Q: What does GGA-PBEsol give for Ga4InSb5 (010) (space group Imm2) (slab thickness = 10.9 Å)?
A: The surface energy is 0.6 J m⁻².

Q: What does LDA give for Pt2Mg5Ba (010) (space group Immm) (slab thickness = 12.2 Å) (remark: doubtful: it includes the strain energy of another functional's geometry)?
A: The surface energy is 0.8 J m⁻².

Task: estimate the HSE result for NiPdLa4 (101) (space group P4/mcc) (slab thickness = 9.5 Å).
Answer: WF 2.8 eV

Q: What does rev-vdW-DF2 give for Bi2Pb2S5 (space group P-3m1)?
A: The E_f is -0.6 eV/atom.

Task: estimate the PET-OMAD-S (machine-learned potential) result for ZnAu2Y3 (space group P4/mmm).
Answer: lowest ω_opt(Γ) (< 0 if imaginary) 51.14 cm^-1

Task: estimate the PET-OMAD-S (machine-learned potential) result for Mo6WNb3 (010) (space group P2_1/m) (slab thickness = 4.5 Å).
Answer: surface energy 2.8 J m⁻²

Task: estimate the PBEsol+SOC result for HfPo (001) (space group Fm-3m) (slab thickness = 8.9 Å).
Answer: WF 3.5 eV

Q: What does r²SCAN give for a neutral In vacancy (next to 4 Ag, 4 In and 4 Sn) in AgIn2Sn2 (space group I4mm) (25-atom cell, from the pure elements)?
A: The energy of formation is 0.2 eV.

Q: What does GGA-PBEsol give for the point defect Li(Ga) (10-fold site) in Ga6Zn2Ba (space group P4/mmm) (1 out of 24)?
A: The substitutional energy is -0.8 eV.

Q: What does LAK give for Au substituting for Ag (site 3 of 4) in Ag4Cu5 (space group P3m1) (25% Au)?
A: The electronic DOS in a window of about ±0.4 eV centered on the Fermi energy is 0.285 states/eV per atom.

Q: What does GGA-PBEsol give for the (11-20) surface of PbCd2STe2 (space group P3m1) (11.7 Å film)?
A: The IP is 5.0 eV.

Q: What does vdW-DF3-opt2 give for Ta substituting for Hf (site 1 of 2) in Hf2InTe4 (space group P2/m) (1 in 8)?
A: The electronic DOS in a window of about ±0.4 eV centered on the Fermi energy is 0.408 states/eV per atom.

Task: estimate the LDA result for the point defect Hg(Cd) (4-fold site) in Cd2OS (space group Pnma) (1 out of 16) (remark: doubtful: it includes the strain energy of another functional's geometry).
Answer: substitutional energy 1.1 eV

Task: estimate the HSE result for Sn3AlCa4 (101) (space group I4/mcm) (slab thickness = 8.0 Å).
Answer: WF 3.3 eV

Task: estimate the optB88-vdW result for the point defect Zn(Ag) (11-fold site) in Ag7Au2 (space group P-62m) (1 out of 21).
Answer: electronic DOS in a window of about ±0.4 eV centered on the Fermi energy 0.256 states/eV per atom

Task: estimate the GGA-PBEsol result for CuSrGe (11-20) (space group P-6m2) (slab thickness = 10.4 Å).
Answer: electronic DOS in a window of about ±0.2 eV centered on the Fermi energy 0.667 states/eV per atom